DFT results

hodgkinsonite (Zn2MnSiO6H2)
functional: r2SCAN+U
average electron effective mass: 0.43 m_e

Zn2RuMg in P4/mmm
functional: r²SCAN
4d-projected electron count per Ru site in the occupied bands: 8.1
DOS-weighted average of E − E_F over occupied Ru 4d states: -2.10 eV
3d-projected electron count per Zn site in the occupied bands: 10
DOS-weighted average of E − E_F over occupied Zn 3d states: -7.68 eV

PdCr2Ta4Se12 in C2/m
functional: r2SCAN+rVV10
avg. Bader vol. (Pd): 18.9 Å^3
avg. Bader vol. (Cr): 10.9 Å^3
avg. Bader vol. (Ta): 13.6 Å^3
avg. Bader vol. (Se): 27.3 Å^3

PbHgNpCl6 in P-31c
functional: r2SCAN+rVV10
DOS effective mass m_d* of the conduction band: 18 m_e
electron effective density of states (Nc) at 300 K: 2e+21 cm^-3
energy of the next same-spin conduction band above the lowest conduction band: 0.00 eV
E_CBM(opposite spin) − E_CBM: 0.54 eV
hole effective mass: 5.6 m_e
DOS effective mass m*_DOS (holes): 2.8 m_e

Zr8Ta in I4/mmm
functional: r²SCAN
g(E_F): 1.44 per eV per atom

HgCs2GeCl6 in Fm-3m
functional: r2SCAN+rVV10
average electron effective mass: 0.24 m_e

Pd4Sc3Ge2Si2 in Immm
functional: r²SCAN
free-carrier plasma energy without interband screening: 3.04 eV
lowest bare plasma energy over all polarisations: 2.41 eV
lowest plasmon energy: 16.97 eV
solar absorptivity of the opaque material: 50 %
visible transmittance T_vis at a film thickness of 10 nm: 24 %
spectral width of the indefinite-permittivity range: 0.00 eV

Pt4IrU in F-43m
functional: r²SCAN
formation energy: -0.40 eV/atom

Zn2HfSc2 in Cmcm
functional: r²SCAN
reflectivity at 450 nm: 52 %
reflectivity at 550 nm: 51 %
reflectivity at 633 nm: 52 %
reflectivity at 650 nm: 52 %

Zn7V6 in R-3m
functional: r²SCAN
g(E_F): 0.52 per eV per atom

Sr2AuGeSi2 in Fmmm
functional: r²SCAN
CIELAB lightness L*: 71
color coordinate a*: -3
b*: -3
chroma C*: 4

AlAu3Pd4 in I4/mmm
functional: r²SCAN
V/N: 15.7 Å³ per atom

FeZr2P in Amm2
functional: r²SCAN
maximum ρλ over the transport axes: 39.0 ×10⁻¹⁶ Ω m²

Sn6Au2Ag in C2/m
functional: r²SCAN
maximum ρλ over the transport axes: 29.7 ×10⁻¹⁶ Ω m²

RhLi2Cl6 in P2_1/c
functional: r2SCAN shifted to the HSE06 gap
long-wavelength index of refraction: 2.31
high-frequency dielectric constant: 5.36
optical constant n at 589 nm: 2.27
long-wavelength refractive-index anisotropy: 0.213
optical birefringence at 589 nm: 0.599
photon energy hν at the 1 per micron onset of direct absorption: 1.49 eV

TlNa5Br6 in C2/m
functional: r2SCAN+rVV10
V/N: 27.6 Å³ per atom

Ag3InGa2 in Pmmn
functional: r²SCAN
absorptive part of the interband relative permittivity at 3 eV: 11
absorptive part of the interband relative permittivity at 5 eV: 3.0

AuGeSb2 in I-42d
functional: r2SCAN+rVV10
ω_p: 3.77 eV
v_F,rms: 6.27 ×10⁵ m/s
ρλ: 23.5 ×10⁻¹⁶ Ω m²
lowest plasma frequency ω_p: 3.68 eV
largest principal plasma frequency: 3.93 eV
ρλ along the most favorable axis: 21.6 ×10⁻¹⁶ Ω m²

NbScN2 in P6_3/mmc
functional: r²SCAN
shortest Sc–N distance: 2.20 Å
shortest Nb–N distance: 2.22 Å

GaZn2Rh4V in P4/mmm
functional: r²SCAN
avg. Bader vol. (V): 9.2 Å^3
avg. Bader vol. (Rh): 16.4 Å^3
avg. Bader vol. (Zn): 10.4 Å^3
avg. Bader vol. (Ga): 10.9 Å^3

Cs4Zn2PbGe in Amm2
functional: r2SCAN shifted to the HSE06 gap
long-wavelength index of refraction: 3.13
high-frequency dielectric constant: 9.78
optical constant n at 589 nm: 3.22
long-wavelength refractive-index anisotropy: 0.696
optical birefringence at 589 nm: 0.704
photon energy hν at the 1 per micron onset of direct absorption: 1.12 eV

AlV4S8 in F-43m
functional: r²SCAN
avg. Bader vol. (Al): 5.4 Å^3
avg. Bader vol. (V): 9.2 Å^3
avg. Bader vol. (S): 23.2 Å^3

MgP2O6 in C2/c
functional: r²SCAN
avg. Bader vol. (Mg): 4.6 Å^3
avg. Bader vol. (P): 2.7 Å^3
avg. Bader vol. (O): 15.1 Å^3

TeO2 in Pnma
functional: r2SCAN+rVV10
remark: elastically unstable
volumetric mass density: 6.24 g/cm3
observed: TeO2 (paratellurite, P41212): density = 5.9 g/cm³ (single crystal, 293 K)

SnPuInCl6 in P4_2nm
functional: r2SCAN+U
μ_0M: 0.19 T

ordered Ba0.5Ca0.5 in Fd-3m
functional: r²SCAN
avg. Bader vol. (Ba): 46.9 Å^3
avg. Bader vol. (Ca): 51.9 Å^3

Au3Ho in Pmmn
functional: r²SCAN
formation energy: -0.79 eV/atom

Ta3ScMg2N6 in C2/m
functional: r²SCAN
EFG V_zz (Mg): -0.07 ×10²¹ V/m²
EFG asymmetry (Mg): 0.39
modulus of the magnesium nuclear quadrupole coupling e²Qq/h: 0.331 MHz
max. NQR freq. (Mg): 0.097 MHz
EFG V_zz (Sc): 0.73 ×10²¹ V/m²
EFG asymmetry (Sc): 0.57

ZnPd2La in R-3m
functional: r²SCAN
λ_dip (reflectance): 520 nm
reflectance at the local minimum of the reflection spectrum: 41 %

Sn2IrSc8 in C2/m
functional: r²SCAN
V/N: 22.9 Å³ per atom

Bi2W3O16Te2 in C2/c
functional: r²SCAN
G-modulus: 41.3 GPa
Young's modulus of elasticity: 99.8 GPa
Poisson coefficient: 0.21
volumetric mass density: 7.68 g/cm3
inverse volume compressibility: 55.2 GPa
universal anisotropic index: 0.64

UMg2Li2S6 in C2/m
functional: r2SCAN shifted to the HSE06 gap
long-wavelength index of refraction: 2.45
high-frequency dielectric constant: 5.99
optical constant n at 589 nm: 2.69
long-wavelength refractive-index anisotropy: 0.146
optical birefringence at 589 nm: 0.232
photon energy hν at the 1 per micron onset of direct absorption: 2.55 eV